Computed values

At the HSE06 level, lead chloride iodide [Pnma, No. 62] (carriers: electrons) shows a least vertical distance from the electrons' band to the next, near its edge, in HSE06, up to 5 eV of 0.00 eV and a limited density-of-states mass of the electrons in HSE06 of 1.78 mₑ.
At the HSE06 level, orthorhombic zinc germanium nitride shows a least vertical distance from the electrons' band to the next, near its edge, in HSE06, up to 5 eV of 2.48 eV.
According to HSE06, ZnSnO2 [Pca21, No. 29] (carriers: electrons) has a least vertical distance from the electrons' band to the next, near its edge, in HSE06, up to 5 eV of 0.06 eV and a limited density-of-states mass of the electrons in HSE06 of 0.73 mₑ.
According to HSE06, Be4SiAs2Se3 [I-4m2, No. 119] has a least vertical distance from the electrons' band to the next, near its edge, in HSE06, up to 5 eV of 0.36 eV.